First-principles data

InAl2BN4 (space group P-42m, tetragonal), at a pressure of 2.5 GPa; DFT-r2SCAN; lowest optical phonon at the zone centre (negative if imaginary): 215.6 cm⁻¹; mean lattice thermal conductivity at 300 K: 47.60 W/(m K); lattice thermal conductivity across the c axis at 300 K: 50.45 W/(m K); lattice thermal conductivity along the c axis at 300 K: 41.90 W/(m K); mean lattice thermal conductivity at 300 K with a single isotope of each element: 48.03 W/(m K)
ZnIn4N4S (space group R3m, rhombohedral), biaxial ε_∥ = +1%, (0001) plane; DFT-r2SCAN; lowest optical phonon at the zone centre (negative if imaginary): 44.16 cm⁻¹
2H-Ge, uniaxial strain ε = -1% along [1-100]; Tersoff (force field); lowest optical phonon at the zone centre (negative if imaginary): 111.4 cm⁻¹
MgZrRu4 (space group F-43m, cubic); DFT-r2SCAN; lowest optical phonon at the zone centre (negative if imaginary): 57.68 cm⁻¹
Li2SnO3 (space group Cmmm, orthorhombic); DFT-HSE06; lowest optical phonon at the zone centre (negative if imaginary): 243.1 cm⁻¹
ordered Ta0.5Nb0.5BiO5 (space group Amm2, orthorhombic); DFT-PBEsol; lowest optical phonon at the zone centre (negative if imaginary): 20.31 cm⁻¹; mean electronic relative permittivity: 4.888; long-wavelength refractive index (mean over directions): 2.211
RhAl7 (space group P4/mmm, tetragonal); DFT-HSE06; lowest optical phonon at the zone centre (negative if imaginary): 67.32 cm⁻¹
Pd9AlIn2 (space group Immm, orthorhombic), biaxial ε_∥ = +2.4%, (001) plane; DFT-PBEsol; lowest optical phonon at the zone centre (negative if imaginary): 55.68 cm⁻¹
Zr2TiRh (space group P4/mmm); DFT-PBEsol; lowest optical phonon at the zone centre (negative if imaginary): 109.1 cm⁻¹
PtAu2Al (space group I-4m2, tetragonal); DFT-HSE06; lowest optical phonon at the zone centre (negative if imaginary): 55.37 cm⁻¹
Ba2GeO4 (space group Fddd, orthorhombic); DFT-HSE06; lowest optical phonon at the zone centre (negative if imaginary): 46.67 cm⁻¹
MoPt2Au2 (space group P-3m1, trigonal), uniaxial strain ε = +2% along [1-100]; EAM (force field); lowest optical phonon at the zone centre (negative if imaginary): 27.71 cm⁻¹